DFT (r2SCAN) run on N at the (11-23)[1-100] symmetric tilt boundary in hexagonal close-packed Ru, interstitial, 1.21 solute atoms per nm² finished: shortest nitrogen-ruthenium distance = 1.98 Å, q_Bader(N solute) = -1.05 e, expansion normal to the boundary relative to the clean boundary = 0.07 Å